Calculated properties

With AM05, we obtain for orthorhombic Cs₂Pd₃Se₄ [Fmmm] a formation energy per atom of -0.74 eV/atom. Calculations on B4NAs2Bi [I-4] with r2SCAN+SOC yield a formation energy per atom of 0.35 eV/atom.